DFT results

Formula	System	Theory	Remark	¹⁷O quadrupolar coupling constant C_Q [MHz]	ηQ
amorphous phase of InGaZnO₄ (270 K/ps quench)	O atom (bonded to 3 Ga at 1.83 to 1.89 Å), defect-free, quenched sample 5	DFT (r2SCAN)	such values missed their lab check; a learned potential made the glass	5.49	0.52